{"formula": "2H-tungsten diselenide", "case": "Mo_i", "xc": "r²SCAN+rVV10", "remark": "this charge state isn't settled", "shortest Mo–Se separation, defect charge +3 [Å]": 2.56, "shortest Mo–Se separation, defect charge +2 [Å]": 2.58, "shortest Mo–Se separation, defect charge +1 [Å]": 2.56, "shortest Mo–Se separation, defect charge 0 [Å]": 2.39, "shortest Mo–Se separation, defect charge -1 [Å]": 2.37}